First-principles data

We ran r²SCAN+rVV10 on the P21/c monoclinic phase of ZrO2 with Y dopants at 12.5% of cation sites and charge-neutralizing O vacancies at 3.12% of sites (clamped to the polar phase's (001) plane at 0% biaxial strain, in its own lowest orientation, one quasi-random Zr28Y4O62 cell) and found that its effective coordination number of yttrium is 6.6, its average first-shell bond length of Y is 2.279 Å, its effective coordination number of zirconium is 6.5, its average first-shell bond length of Zr is 2.134 Å, its effective coordination number of oxygen is 3.4 and its average first-shell bond length of O is 2.146 Å.